Calculations on the capture of a free electron by vapor-phase Mo(C2H4)(CO) with dissociation to Mo(C2H4)⁻ + CO with CCSD(T)//ωB97X-D3(BJ) (remark: not checked against measurements; a ground state's spin is unsure) yield a thermochemical threshold energy at 0 K of 0.50 eV.
Calculations on the gas-phase dissociative ionization e⁻ + Hnacnac → CH3NC(CH3)CHCCH3⁺ (rearranged) + NHMe + 2 e⁻ (parent molecule: N,N'-dimethyl-2,4-pentanediimine (enamine)) with PBE0-D3(BJ)//ωB97X-D3(BJ) yield a thermochemical threshold energy at 0 K of 9.50 eV.
With CCSD(T)//ωB97X-D3(BJ), we obtain for the gas-phase dissociative electron attachment e⁻ + Al(SH)3 → Al(SH)2 + SH⁻ (remark: not checked against measurements) a thermochemical threshold energy at 0 K of 1.72 eV.
Calculations on the appearance of Br⁺ from gaseous SbH2Br under electron impact (co-products: SbH2 + 2 e⁻) with PBE0-D3(BJ)//ωB97X-D3(BJ) (remark: not checked against measurements) yield a thermochemical threshold energy at 0 K of 14.47 eV.
With PBE0-D3(BJ)//ωB97X-D3(BJ), we obtain for the gas-phase dissociative ionization e⁻ + GaBr3(SMe2) → GaBr2(SMe2) + Br⁺ + 2 e⁻ (remark: not checked against measurements) a thermochemical threshold energy at 0 K of 15.48 eV.
Calculations on the gas-phase dissociative ionization e⁻ + tBuNH2 → NHtBu⁺ (rearranged) + H + 2 e⁻ (parent molecule: tert-butylamine) with B2GP-PLYP-D3(BJ)//ωB97X-D3(BJ) (remark: this method's mean absolute error is over its lab check's limit) yield a thermochemical threshold energy at 0 K of 9.10 eV.
Calculations on the gas-phase dissociative electron attachment e⁻ + WH2Cl3 → WHCl3⁻ + H with PBE0-D3(BJ)//ωB97X-D3(BJ) (remark: not checked against measurements; a structure keeps a stray imaginary mode) yield a thermochemical threshold energy at 0 K of 0.31 eV.
Calculations on the gas-phase dissociative ionization e⁻ + GeCl3(Me-amd) → GeCl2(Me-amd)⁺ + Cl + 2 e⁻ (Me-amd: N,N'-dimethylacetamidinato) with r²SCAN-D4//ωB97X-D3(BJ) (remark: not checked against measurements) yield a thermochemical threshold energy at 0 K of 9.63 eV.
With r²SCAN-D4//ωB97X-D3(BJ), we obtain for the gas-phase reaction e + RhF2(NH2) → NH2⁺ + RhF2 + 2e (remark: not checked against measurements; a ground state's spin is unsure) a thermochemical threshold energy at 0 K of 13.28 eV.
With ωB97M-V//ωB97X-D3(BJ), we obtain for the gas-phase dissociative electron attachment e⁻ + ZnCl(OPh) → ZnCl + OPh⁻ (remark: not checked against measurements) a thermochemical threshold energy at 0 K of 0.68 eV.
Calculations on the gas-phase dissociative ionization e⁻ + AlMeBr → AlMe⁺ + Br + 2 e⁻ with B2GP-PLYP-D3(BJ)//ωB97X-D3(BJ) (remark: not checked against measurements) yield a thermochemical threshold energy at 0 K of 10.64 eV.
With PBE0-D3(BJ)//ωB97X-D3(BJ), we obtain for the gas-phase dissociative electron attachment e⁻ + MoCl(CO)5 → Mo(CO)5 + Cl⁻ (remark: not checked against measurements) a thermochemical threshold energy at 0 K of -0.95 eV.
With B2GP-PLYP-D3(BJ)//ωB97X-D3(BJ), we obtain for the gas-phase ion-pair formation e⁻ + Hf(OMe)4(OH2) → Hf(OMe)3(OH2)⁺ + OCH3⁻ + e⁻ (remark: not checked against measurements) a thermochemical threshold energy at 0 K of 8.05 eV.
Calculations on the gas-phase dissociative electron attachment e⁻ + GaMe(SMe) → Ga(SMe) + CH3⁻ with PBE0-D3(BJ)//ωB97X-D3(BJ) (remark: not checked against measurements) yield a thermochemical threshold energy at 0 K of 1.31 eV.
With B2GP-PLYP-D3(BJ)//ωB97X-D3(BJ), we obtain for the appearance of Cl⁺ from gaseous SnClBr3 under electron impact (co-products: SnBr3 + 2 e⁻) (remark: not checked against measurements) a thermochemical threshold energy at 0 K of 16.29 eV.
Calculations on the gas-phase dissociative electron attachment e⁻ + BH2Ph → BH2 + Ph⁻ with CCSD(T)//ωB97X-D3(BJ) (remark: not checked against measurements) yield a thermochemical threshold energy at 0 K of 4.01 eV.
Calculations on the gas-phase dipolar dissociation e⁻ + Fe(CO)4(NH3) → Fe(CO)3(NH3)⁻ + CO⁺ + e⁻ with B2GP-PLYP-D3(BJ)//ωB97X-D3(BJ) (remark: not checked against measurements; the double hybrid and the other functionals disagree) yield a thermochemical threshold energy at 0 K of 16.77 eV.
With CCSD(T)//ωB97X-D3(BJ), we obtain for the gas-phase dissociative ionization e⁻ + Al(acac) → Al⁺ + acac + 2 e⁻ (acac: acetylacetonato) (remark: not checked against measurements) a thermochemical threshold energy at 0 K of 11.13 eV.
Calculations on the gas-phase dipolar dissociation e⁻ + HfCl4(C2H4) → HfCl4⁻ + C2H4⁺ + e⁻ with ωB97M-V//ωB97X-D3(BJ) (remark: not checked against measurements) yield a thermochemical threshold energy at 0 K of 9.27 eV.
With r²SCAN-D4//ωB97X-D3(BJ), we obtain for the electron-attachment-induced fragmentation of vapor-phase RuH2 into RuH⁻ and neutral H (remark: not checked against measurements) a thermochemical threshold energy at 0 K of 1.94 eV.
With r²SCAN-D4//ωB97X-D3(BJ), we obtain for the gas-phase dissociative ionization e⁻ + SnCl3(StBu) → SnCl2(StBu) + Cl⁺ + 2 e⁻ (remark: not checked against measurements) a thermochemical threshold energy at 0 K of 16.53 eV.
With CCSD(T)//ωB97X-D3(BJ), we obtain for the gas-phase dissociative electron attachment e⁻ + TeOCl → TeO⁻ + Cl (remark: not checked against measurements) a thermochemical threshold energy at 0 K of 0.82 eV.
With r²SCAN-D4//ωB97X-D3(BJ), we obtain for the gas-phase dipolar dissociation e⁻ + Rh(SiH3)(CO)2 → Rh(SiH3)(CO)⁻ + CO⁺ + e⁻ (remark: not checked against measurements) a thermochemical threshold energy at 0 K of 14.28 eV.
With r²SCAN-D4//ωB97X-D3(BJ), we obtain for the appearance of Cl⁺ from gaseous Ti(SiH3)Cl3 under electron impact (co-products: Ti(SiH3)Cl2 + 2 e⁻) (remark: not checked against measurements) a thermochemical threshold energy at 0 K of 17.57 eV.
With B2GP-PLYP-D3(BJ)//ωB97X-D3(BJ), we obtain for the electron-induced dipolar dissociation of gaseous MgCl(SH) into MgCl⁺ and SH⁻ (remark: not checked against measurements) a thermochemical threshold energy at 0 K of 9.03 eV.
With ωB97M-V//ωB97X-D3(BJ), we obtain for the electron-induced heterolytic cleavage NbFCl → NbCl⁺ + F⁻ in the gas phase (remark: not checked against measurements) a thermochemical threshold energy at 0 K of 10.27 eV.
With B2GP-PLYP-D3(BJ)//ωB97X-D3(BJ), we obtain for dissociative ionization of gaseous YS by electron impact to give Y + S⁺ + 2 e⁻ (remark: not checked against measurements; an atom's spin-orbit lowering may be too small) a thermochemical threshold energy at 0 K of 15.69 eV.
With r²SCAN-D4//ωB97X-D3(BJ), we obtain for dissociative electron ionisation of an isolated BiBr molecule into Bi⁺, neutral Br and 2 outgoing electrons (remark: not checked against measurements; an atom's spin-orbit lowering may be too small) a thermochemical threshold energy at 0 K of 10.23 eV.
With ωB97M-V//ωB97X-D3(BJ), we obtain for the appearance of H⁺ from gaseous AsO2H under electron impact (co-products: AsO2 + 2 e⁻) (remark: not checked against measurements) a thermochemical threshold energy at 0 K of 15.88 eV.
Calculations on the gas-phase DI process e⁻ + IrH(CO)2 → 2e⁻ + IrH(CO)⁺ + CO with PBE0-D3(BJ)//ωB97X-D3(BJ) (remark: not checked against measurements) yield a thermochemical threshold energy at 0 K of 10.52 eV.
Calculations on the reaction SiF3(NCO)(g) + e⁻ → SiF2(NCO)⁺(g) + F(g) + 2e⁻ with PBE0-D3(BJ)//ωB97X-D3(BJ) (remark: not checked against measurements) yield a thermochemical threshold energy at 0 K of 15.10 eV.
With PBE0-D3(BJ)//ωB97X-D3(BJ), we obtain for the electron-induced heterolytic cleavage SnH2(OH2) → SnH(OH2)⁺ + H⁻ in the gas phase (remark: not checked against measurements) a thermochemical threshold energy at 0 K of 8.33 eV.